| compound | space group | system | measured | method | result |
|---|---|---|---|---|---|
| Ca2Ga6O11 | Pnnm | - | - | PBE0 | volume 12.3 Å^3/atom |
| tetragonal V<sub>3</sub>B<sub>2</sub> | P4/mbm, no. 127 | - | - | r²SCAN | TDDFT absorption depth at 30.4 nm 21.0 nm; TDDFT absorption depth at 58.4 nm 6.9 nm; reflectivity at 30.4 nm (TDDFT) 0.33 %; reflectivity at 58.4 nm (TDDFT) 35.6 % |
| trigonal TbAl<sub>2</sub>Ge<sub>2</sub> (0001) | P-3m1, no. 164 | - | - | r²SCAN+rVV10 | surface energy per unit area 0.97 J/m² |
| Ni | Fm-3m | no spin | Ni (Fm-3m): cohesive energy = 102.8 kcal/mol (298 K); Ni (ccp, Fm-3m): density = 8.908 g/cm³ (293 K) | r²SCAN | ρ 9.38 g/cc; energy of cohesion 4.53 eV atom⁻¹; density of states at the Fermi energy 3.422 per eV per atom |